Calculated properties

[SCAN] γ′-Fe4C (Pm-3m), no spin (remark: doubtful: it includes the strain energy of another functional's geometry): energy relative to the ferromagnetic start = 791.7 meV per Fe atom
[PBE+U] NaFeF3 (No. 63), no spin (remark: doubtful: it includes the strain energy of another functional's geometry): energy relative to the ferromagnetic start = 2135 meV per Fe atom